Calculated properties

Fe₁₁O₁₆ (Cc, No. 9) was studied in r²SCAN+U, where its D_calc equals 4.91 g/cm³ and its formation energy ΔEcp relative to the most competing phases equals 66 meV atom⁻¹.
NaIF6 (Fm-3m) was studied in r²SCAN, where its D_calc equals 2.81 g/cm³ and its cohesive energy per atom equals 2.91 eV/atom.
HfSnMoTe₆ (P3, No. 143) was studied in r²SCAN+rVV10, where its D_calc equals 6.93 g/cm³ and its electronic DOS g(EF) equals 0.14 per eV per atom.
HfSn₂O₆ (P2₁/c, No. 14) was studied in r²SCAN+rVV10, where its D_calc equals 7.94 g/cm³, its formation energy ΔEcp relative to the most competing phases equals 27 meV atom⁻¹ and its cohesive energy per atom equals 5.98 eV/atom.
Within r²SCAN+rVV10, YScTe3 (C2/c) is found to have a D_calc of 5.34 g/cm³, a formation energy ΔEcp relative to the most competing phases of 9 meV atom⁻¹ and a cohesive energy per atom of 4.77 eV/atom.
CrTe₃ (P3̄1m, No. 162) was studied in r²SCAN+rVV10, where its D_calc equals 5.91 g/cm³ and its cohesive energy per atom equals 3.01 eV/atom.
Cu₃SnO₄ (P1̄, No. 2) was studied in r²SCAN+rVV10, where its D_calc equals 6.36 g/cm³, its formation energy ΔEcp relative to the most competing phases equals 79 meV atom⁻¹ and its cohesive energy per atom equals 4.46 eV/atom.
Within r²SCAN+rVV10, BaSrPb₂Sn₂ (P2/m, No. 10) is found to have a D_calc of 6.97 g/cm³, a formation energy ΔEcp relative to the most competing phases of 31 meV atom⁻¹, a cohesive energy per atom of 3.50 eV/atom and an electronic DOS g(EF) of 0.01 per eV per atom.
Within r²SCAN+rVV10, GeAs₂S₅ (P2₁/c, No. 14) is found to have a D_calc of 3.24 g/cm³, a formation energy ΔEcp relative to the most competing phases of 18 meV atom⁻¹ and a cohesive energy per atom of 3.44 eV/atom.
CaCr₂Bi₂ (Pmma, No. 51) was studied in r²SCAN, where its D_calc equals 7.85 g/cm³, its formation energy ΔEcp relative to the most competing phases equals 74 meV atom⁻¹, its cohesive energy per atom equals 3.03 eV/atom and its electronic DOS g(EF) equals 0.24 per eV per atom.
Within r²SCAN, Th4Pt4CdPb (P4/m) is found to have a D_calc of 13.85 g/cm³, a cohesive energy per atom of 6.17 eV/atom and an electronic DOS g(EF) of 0.577 per eV per atom.
Within r²SCAN, Li₂BON (Pmmn, No. 59) is found to have a D_calc of 2.09 g/cm³, a formation energy ΔEcp relative to the most competing phases of 170 meV atom⁻¹ and a cohesive energy per atom of 4.97 eV/atom.
CaSn(CO₃)₂ (P2₁/c, No. 14) was studied in r²SCAN, where its D_calc equals 3.66 g/cm³ and its cohesive energy per atom equals 5.66 eV/atom.
Within r²SCAN+rVV10, YC (Cmc21) is found to have a D_calc of 5.00 g/cm³, a formation energy ΔEcp relative to the most competing phases of 45 meV atom⁻¹, a cohesive energy per atom of 6.46 eV/atom and an electronic DOS g(EF) of 0.45 per eV per atom.
Within r²SCAN, LaMgSi2 (Cmcm) is found to have a D_calc of 4.21 g/cm³, a formation energy ΔEcp relative to the most competing phases of 38 meV atom⁻¹, a cohesive energy per atom of 4.33 eV/atom and an electronic DOS g(EF) of 0.46 per eV per atom.
Mn5O8 (C2/m) was studied in r²SCAN+U, where its D_calc equals 4.89 g/cm³ and its formation energy ΔEcp relative to the most competing phases equals 0 meV atom⁻¹. In experiments on it, the density is 4.85 g/cm³ (monoclinic, 293 K).